First-principles data

HfTiO4 in P-4m2, at 5 GPa by GGA-PBE → volume change -2.947 %
tetragonal NaYBi$_6$ in P4/mmm, under an applied pressure of 1.5 GPa by GGA-PBEsol → volume change -2.656 %
hexagonal AuC$_6$ in P6/mmm, under an applied pressure of 12 GPa by GGA-PBEsol → volume change -16.50 %
tetragonal Fe$_3$Co$_2$Cu$_7$ in P$\bar{4}$m2, under an applied pressure of 16 GPa by GGA-PBEsol → volume change -7.059 %
trigonal Zr$_2$InS$_3$ in P$\bar{3}$m1, under an applied pressure of 0.5 GPa by GGA-PBE → volume change -1.255 %
TaCrC2 in P-6m2, at 5 GPa by GGA-PBE → volume change -1.934 %
KNaTa2S6 in P4/mmm, at 4 GPa by GGA-PBEsol → volume change -3.989 %
PbHg3SeTe3 in P4/mmm, at 1.5 GPa by GGA-PBEsol → volume change -2.562 %
rhombohedral PbSiP$_2$ in R3m, under an applied pressure of 2 GPa by rev-vdW-DF2 → volume change -6.551 %
hexagonal ScAuGe in P6$_3$mc, under an applied pressure of 5 GPa by r²SCAN → volume change -4.051 %
trigonal Ta$_2$Nb$_5$VN$_8$ in P3m1, under an applied pressure of 12 GPa by r²SCAN → volume change -4.553 %
tetragonal TlReS$_4$ in I4$_1$/amd, under an applied pressure of 1 GPa by GGA-PBE → volume change -6.033 %